DFT-HSE06 run on Rb2PdPtO4 (Amm2) finished: calculated band gap Eg = 0.0 eV
GW (G0W0@HSE06) run on potassium manganese chloride (KMnCl3) (P4/mbm) (remark: not the ground state) finished: calculated band gap Eg = 5.2 eV
r²SCAN+D3(BJ)-ATM run on ZrTi2VN4 (R-3m) finished: density of states N(E) averaged over approximately EF ± 0.4 eV = 0.490 states/eV per atom
DFT-PBEsol run on MgAg2Sn (P4/mmm), neutral C interstitial, 32-atom simulation cell finished: density of states N(E) averaged over approximately EF ± 0.4 eV = 0.310 states/eV per atom
PET-OMAD-S (machine-learned potential) run on Zn4SnPbTe8 (Amm2) finished: arithmetic mean of the Voigt and Reuss shear moduli = 16.47 GPa, E_Hill = 42.53 GPa, maximum zone-centre phonon frequency ω_max of the modelled cell = 185.1 cm^-1, mixing energy relative to Zn2PbTe4 and Zn2SnTe4 in the I-42m structure = -0.087 meV atom⁻¹, VRH Poisson's ratio = 0.291, isotropic aggregate VP = 3.006 km/s
vdW-DF2 run on TiMnSe4 (C2/m), sheet, 1 layer finished: density of states N(E) averaged over approximately EF ± 0.2 eV = 0.351 states/eV per atom, electron spin polarization in an energy window around EF = -36.98 %, highest spin magnetic moment among all atomic sites = 2.700 μ_B
DFT-HSE06 run on BaPd2SnSb(010) surface (P2_1/m), 4.7 Å thin film finished: E_vac − EF = 3.7 eV
r²SCAN+rVV10 run on MgLaNi2As2(10-10) surface (P-3m1), 10.7 Å thin film finished: density of states N(E) averaged over approximately EF ± 0.2 eV = 0.504 states/eV per atom
DFT-HSE06 run on RuRhNi2 (I-4m2) finished: density of states N(E) averaged over approximately EF ± 0.2 eV = 0.681 states/eV per atom, mean Fermi velocity ⟨vF⟩ = 4.932 10⁵ m/s
DFT-PBEsol run on CsBeBr3 (C2/m) finished: calculated largest gap near EF = 4.765 eV, calculated energy gap between occupied and unoccupied states = 4.765 eV
DFT-HSE06 run on Mg5Zn(110) surface (P4/mmm), 8.9 Å thin film finished: E_vac − EF = 3.8 eV
r²SCAN+SOC run on K2Y4Cu4Se9 (C2/m), neutral Se vacancy (site 2 of 5), 38-atom simulation cell, with respect to the elemental phases (remark: doubtful: it includes the strain energy of another functional's geometry) finished: energy of formation = 3.7 eV
PET-OMat-S (machine-learned potential) run on Zr2Ru3NiSi2Ge (Amm2) finished: bulk modulus B = 185 GPa
WC run on Ca2Pd3Ga (R-3m) (remark: doubtful: it includes the strain energy of another functional's geometry) finished: enthalpy of formation = -0.8 eV atom⁻¹
DFT-HSE06 run on IrCo2Al (P4/mmm) finished: density of states N(E) averaged over approximately EF ± 0.2 eV = 0.507 states/eV per atom, mean Fermi velocity ⟨vF⟩ = 5.279 10⁵ m/s
DFT-PBEsol run on HfZrCS (P-6m2), F substituting for C, 1 in 8 finished: energy of substitution = 0.3 eV
DFT-r2SCAN run on Pd8Al7Ir (P1), near configuration finished: pair interaction energy (negative = attractive) = -0.845 eV
DFT-r2SCAN run on Ga6P2AsSb3 (P1), neutral P vacancy (site 2 of 2), 24-atom simulation cell finished: mean radial displacement of the defect's first coordination shell (positive outward) = -0.159 angstrom, greatest distance moved by any host atom = 0.658 angstrom
DFT-HSE06 run on Ir3PtAl4(110) surface (P4/mmm), 10.3 Å thin film finished: density of states N(E) averaged over approximately EF ± 0.2 eV = 0.379 states/eV per atom
vdW-DF-C09 run on zinc blende ZnS (F-43m), substitutional Pt impurity at the Zn site, 1 out of 16 (remark: doubtful: it includes the strain energy of another functional's geometry) finished: energy of substitution = 3.3 eV
evGW@r²SCAN run on Mg2CuAlSe4 (I-42m) finished: calculated largest gap near EF = 2.708 eV, calculated energy gap between occupied and unoccupied states = 2.708 eV
PBEsol+DMFT run on MgTiIrAl (F-43m) finished: maximum long-time d-shell magnetic moment in the paramagnetic phase = 0.044 μ_B, largest instantaneous d-electron local moment = 1.636 μ_B
BEEF-vdW run on Ba2IrO3(001) surface (Immm), 13.3 Å thin film (remark: doubtful: it includes the strain energy of another functional's geometry) finished: surface energy σ = 0.5 J m-2
DFT-r2SCAN run on Hf2Ru6B (Fm-3m) finished: unit cell dimension a = 8.000 angstrom
SCAN run on BaAg2HfSe4(100) surface (I222), 10.0 Å thin film finished: E_vac − E_VBM = 5.8 eV
PET-OMat-S (machine-learned potential) run on HgZn2S2Se (P3m1), substitutional Au impurity at the Hg site, 1 out of 4 finished: energy of substitution = 0.8 eV
DFT-r2SCAN run on Hf4AlC2Te(11-20) surface (P-6m2), 8.4 Å thin film finished: calculated band gap Eg = 0.0 eV
r²SCAN+D3(BJ)-ATM run on Ga3NP2 (R3), As substituting for P (site 2 of 2), 1 in 8 finished: calculated energy gap between occupied and unoccupied states = 0.000 eV
DFT-HSE06 run on La5AgZn4(110) surface (P4/mmm), 7.9 Å thin film (remark: doubtful: the cells may differ in a second way, such as a distortion that only some of them made, so their differences needn't come from the stated change) finished: density of states N(E) averaged over approximately EF ± 0.2 eV = 0.669 states/eV per atom
DFT-PBEsol run on PbSn5Se6 (C2/m) finished: mean atomic volume = 27 A^3/atom
DFT-PBEsol run on GaAl3As4 (R3m), -2% biaxial epitaxial strain on (0001), i.e. {111} referred to the cubic parent cell finished: unit cell dimension a = 3.934 angstrom, unit-cell edge length c = 39.75 angstrom
HISS+SOC run on Ag2HgGeS3Se (Cm) finished: calculated band gap Eg = 1.5 eV